Simulation summary

Mg3(BO3)2 [Pnnm], ion: Li, by: interstitial, directions: 1 | HSE06 (on a learned potential's structures, which DFT didn't relax again where its forces were small, with any size correction from that potential's own relaxations, and in HSE06's lattice) | HSE06-calculated migration energy E_m of Li_i along the easiest route: 1.22 eV
magnesium orthotellurate [Ia-3], ion: Li, by: interstitial, directions: 1 | HSE06 (on a learned potential's structures, which DFT didn't relax again where its forces were small, with any size correction from that potential's own relaxations, and in HSE06's lattice) | HSE06-calculated migration energy E_m of Li_i along the easiest route: 0.63 eV
bismuthinite (bismuth trisulfide) [Pnma], ion: Li, by: interstitial, directions: 1 | a search for hops corrected in HSE06 (with a learned potential, which alone relaxed some or all structures) | HSE06-calculated migration energy E_m of Li_i along the easiest route: 0.53 eV
normal spinel magnesium aluminium oxide, ion: Li, by: interstitial, directions: 1 | HSE06 (on a learned potential's structures, which DFT didn't relax again where its forces were small, with any size correction from that potential's own relaxations, and in HSE06's lattice) | HSE06-calculated migration energy E_m of Li_i along the easiest route: 0.68 eV